amorphous InGaZnO4 cooled from the melt at 3 K/ps, O atom (bonded to 1 In, 1 Ga and 2 Zn; 2.64 Å from the defect) at an O vacancy holding one H (charge -1; as H on metal; the missing O was bonded to 2 In and 1 Zn; nearest metals Zn at 1.4 Å, Ga at 1.5 Å, In at 2.4 Å, Zn at 2.9 Å and Zn at 3.5 Å)
functional: r2SCAN meta-GGA
remark: not checked against measurements; a learned potential made the glass; metals trap two of the electrons, and in HSE06 such forms are almost never as stable as charge +1; without the cell's charged background, about 0.2 eV higher per unit of positive charge; with the core hole its sign may differ
initial-state O 1s core-level shift (CLS) from the mean O binding energy in the defect-free film: 0.26 eV
initial-state oxygen 1s core-electron binding energy minus that of the same atom without the defect: 0.08 eV